First-principles data

- Ti3Se5Te (P3m1, trigonal): r2SCAN+rVV10 DOS near E_F (about ±0.2 eV) 0.255 states/eV per atom
- GaGeSbTe4 (I-4m2): SevenNet-0 (machine-learned potential) mean atomic volume 30.6 Å³/atom
- alpha-alane (aluminium hydride), (0001)-plane biaxial strain: -0.8%: GGA-PBE (remark: doubtful) unit-cell parameter a 4.455 angstrom; vs measured: unstrained AlH3 (α, R-3c): a = 4.449, c = 11.804 Å
- Ag3Cu3Sn2 (Pmm2), -1% biaxial strain in the (001) plane: GGA-PBEsol (remark: doubtful: the k-mesh, or the interpolation on it, may be too coarse) DOS near E_F (about ±0.2 eV) 0.271 states/eV per atom
- Hf2GeSiSe2 (P-4m2, tetragonal): PET-OMat-S (machine-learned potential) formation energy per atom -0.95 eV per atom
- L1₀-ordered AgAu, +3% axial strain along [100] at fixed cross-section: MACE-MPA-0 (machine-learned potential) (remark: without LO-TO splitting) highest Γ-point phonon frequency 126 1/cm
- In2BN2As (Imm2, orthorhombic): PET-MAD-S 1.6 (machine-learned potential) formation energy per atom -0.17 eV per atom
- Ni4PtRuSi6 (I-42m, tetragonal): LDA formation energy per atom -0.36 eV per atom
- NiPtFe2 (Pmmm, orthorhombic), -1.2% [010] uniaxial strain: EAM (force field) mean atomic volume 11.8 Å³/atom
- CdGeAs4P2 (P-6m2): PET-OMAD-S (machine-learned potential) mean atomic volume 18.9 Å³/atom
- WMoSb2 (P-6m2): GGA-PBE unit-cell parameter a 3.571 angstrom, cell parameter along the c axis 7.255 angstrom, ρ 10.85 g/cc, ⟨d_NN⟩ 2.745 angstrom
- FeMoLa2Ge2 (P-4m2, tetragonal): GGA-PBE magnetic moment 0.30 μB/atom